Simulation summary

compound  symmetry  theory  result
PdF2  P2_1/c, monoclinic  r2SCAN+rVV10  exfoliation energy 23.9 meV/Å^2; E_exf per atom 84 meV per atom; monolayer ionization potential 7.40 eV; electron affinity (EA) of a single layer 6.07 eV
MnIn2Se2S2  R3m, rhombohedral  r2SCAN+rVV10  exfoliation energy 33.6 meV/Å^2; E_exf per atom 66 meV per atom; interlayer binding energy for an energetically more favourable stacking 35.8 meV/Å^2; N(E_F) of the monolayer 0.23 per eV per atom; valence–conduction band overlap in the monolayer 0.31 eV